When the reaction [C5H14NSi]* + CoCp(CO)2 → C5H5* + [C5H14NSi]Co(CO)2* (CoCp(CO)2 = dicarbonyl(cyclopentadienyl)cobalt) at a full inhibitor layer of (dimethylamino)trimethylsilane (bound by SiMe3(NMe2) → SiC5H14N* + ½ H2; 1.9 per nm²) on clean (0001) facet of Ru (1.57 nm² supercell) is calculated with optB88-vdW//r²SCAN+rVV10 (remark: not checked against measurements; from a constrained structure, not a true saddle), the energy of the transition state with respect to the separated reactants is 1.82 eV and the activation barrier from the adsorbed state is 2.31 eV.
We ran rev-vdW-DF2//r²SCAN+rVV10 on the reaction O-[C8H11O2Si]* + MoCl5 → O-MoCl4* + [C8H11O2Si]Cl at a full inhibitor layer of trimethoxy(phenyl)silane (bound by SiPh(OMe)3 + H* → SiC8H11O2* + CH4O; 2.1 per nm²), less one molecule per cell, on amorphous SiO2 with 4.1 OH per nm² (1.45 nm² cell) (remark: not checked against measurements; one patch of a glass that a learned potential made; the reference layer relaxed to a lower form; the slab has a lower form) and found that its energy of the transition state with respect to the separated reactants is 1.37 eV, its activation barrier from the adsorbed state is 2.36 eV, its reaction energy with the products still adsorbed, referenced to the separated reactants is 0.11 eV and its net reaction energy with reactants and products at infinite separation is 0.41 eV.
We ran rev-vdW-DF2//r²SCAN+rVV10 on the reaction N-[C2H6ClSi]* + MoCl5 → N-MoCl4* + [C2H6ClSi]Cl at a full inhibitor layer of dichlorodimethylsilane (bound by SiMe2Cl2 + H* → SiC2H6Cl* + HCl; 2.6 per nm²) on amorphous Si₃N₄ with 4.3×10¹⁴ cm⁻² NH₂ and 4.3×10¹⁴ cm⁻² NH (1.16 nm² supercell) (remark: not checked against measurements; from a constrained structure, not a true saddle; its edge-sharing tetrahedra may be unusually reactive; one patch of a glass that a learned potential made; the slab has a lower form) and found that its energy of the transition state with respect to the separated reactants is 3.03 eV.
We ran r²SCAN+rVV10 on the reaction MoCp2H2 → C10H11Mo* + H* (by C-H scission; MoCp2H2 = bis(cyclopentadienyl)dihydridomolybdenum) at a full inhibitor layer of acetic acid (bound by AcOH → C2H3O2* + ½ H2; 7.4 per nm²) on clean (110) facet of W (1.48 nm² supercell) (remark: not checked against measurements; from a constrained structure, not a true saddle) and found that its energy of the transition state with respect to the separated reactants is 7.72 eV and its activation barrier from the adsorbed state is 8.23 eV.
We ran HSE06-D3(BJ)//r²SCAN+rVV10 on the reaction O-H* + MoO2Cl2 → O-MoO2Cl* + HCl at a full inhibitor layer of hexamethyldisilazane (bound by SiMe3(NHSiMe3) + H* → SiC3H9* + SiC3H11N; 2.7 per nm²), less one molecule per cell, on amorphous Al₂O₃ surface with an OH density of 7.2 nm⁻² (1.11 nm² supercell) (remark: not checked against measurements; one patch of a glass that a learned potential made; the slab has a lower form) and found that its energy of the transition state with respect to the separated reactants is -0.17 eV, its activation barrier from the adsorbed state is 1.09 eV, its reaction energy with the products still adsorbed, referenced to the separated reactants is -0.85 eV and its net reaction energy with reactants and products at infinite separation is -0.44 eV.
When the reaction MoCl5 → MoCl4* + Cl* at a full inhibitor layer of butanal (bound by butanal → C4H7O* + ½ H2; 5.6 per nm²), less one molecule per cell, on bare TiN(100) (1.78 nm² cell) is calculated with rev-vdW-DF2//r²SCAN+rVV10 (remark: not checked against measurements; from a constrained structure, not a true saddle), the energy of the transition state with respect to the separated reactants is -0.67 eV and the increase in TS energy caused by the inhibitor, relative to the uninhibited surface, each at its best site is 4.15 eV.
When the reaction P-O + H2 → P-H + H-O of one molecule with one P-O bond in borophosphosilicate glass with three B and two P to 14 Si (modelled as Si28B6P4O75) (at one 1.56 Å bond picked for a low transition state, with the attacked P bonded to 4 O, and the leaving O to 1 P and 1 Si at an angle of 152° to the bond) is calculated with PBE0-D3(BJ) on r²SCAN+rVV10 geometries (remark: barely checked against measurements; the glass is a bond-switching model; other bonds change too; probably about 0.2 eV too low, to judge by coupled cluster on molecules; the highest of 3 saddles; the H passes by way of another atom; a higher saddle may lie on the way), the TS energy (relative to the isolated molecule and bare glass) is 1.58 eV and the barrier to reaction from the molecule's energetically most favourable state beside the bond is 1.31 eV.
When the reaction O-[C5H13O2Si]* + MoO2Cl2 → O-MoOCl2(O[C5H13O2Si])* at a full inhibitor layer of trimethoxy(propyl)silane (bound by Si(nPr)(OMe)3 + H* → SiC5H13O2* + CH4O; 2.5 per nm²) on amorphous HfO₂ surface with an OH density of 6.7 nm⁻² (1.19 nm² supercell) is calculated with HSE06-D3(BJ)//r²SCAN+rVV10 (remark: not checked against measurements; an unconfirmed saddle; one patch of a glass that a learned potential made), the energy of the transition state with respect to the separated reactants is 0.68 eV and the activation barrier from the adsorbed state is 1.17 eV.
When the reaction Al-O + H2O → Al-OH + H-O of one molecule with one Al-O bond in amorphous Zr2Al2O7 (at one 2.08 Å bond picked as typical, with the attacked Al bonded to 5 O, and the leaving O to 2 Al and 2 Zr at angles of 91°, 94° and 109° to the bond) is calculated with PBE0-D3(BJ) on r²SCAN+rVV10 geometries (remark: barely checked against measurements; a learned potential made the glass; other bonds change too; probably about 0.2 eV too low, to judge by coupled cluster on molecules; the search is unsure in glasses with a metal), the TS energy (relative to the isolated molecule and bare glass) is 1.56 eV and the barrier to reaction from the molecule's energetically most favourable state beside the bond is 0.62 eV.